Simulation summary

Task: estimate the LAK on r2SCAN geometries result for a Ga atom (bonded to 5 O; 3.91 Å from the defect) at an O vacancy with one H 2.2 Å away (charge -1; as H on metal; the missing O was bonded to 2 Ga and 1 Zn; the metals nearest to the vacant site are Ga at 1.6 Å, Ga at 1.7 Å, Zn at 2.4 Å, Ga at 3.0 Å and Ga at 3.1 Å) in amorphous GaZnO_x (Ga/Zn = 5/1) (remark: such values missed their lab check; a learned potential made the glass; metals trap two of the electrons).
Answer: C_Q (e²qQ/h) of ⁷¹Ga -6.9 MHz